{"formula": "Hf2 N5 Ti2 Zr1", "sg": "I4/mmm", "case": "biaxially strained by -0.75% in the (001) plane", "xc": "PBEsol", "cell volume per atom [Å³/atom]": 10.6}
{"formula": "Pb1 Si1 Sn2", "sg": "P4̄m2", "xc": "PW91", "cell volume per atom [Å³/atom]": 33.8}